formula	case	method	remark	energy cost of removal at the easiest site found, with any ligands abstracted from the surface [eV]
silicon (100) surface, initially bare with p(2×2) buckled dimers, with 10.2 × 10¹⁴ I atoms/cm² adsorbed	removal of one surface atom as SiI4(g), 1.18 nm² cell	RPBE//r²SCAN+rVV10	not checked against measurements; a rebuilt layer, which a real surface needn't reach; an upper bound	-0.66
initially bare Ag(111), after adsorbing 6.9 N per nm²	removal of one surface atom as Ag(g), 0.86 nm² cell	r²SCAN+rVV10	not checked against measurements; a rebuilt layer, which a real surface needn't reach; an upper bound	4.02